Formula  Method  Density of states at the Fermi level [states/eV per atom]  Average Fermi velocity [10⁵ m/s]
body-centered cubic Pt  revPBE  0.990  6.827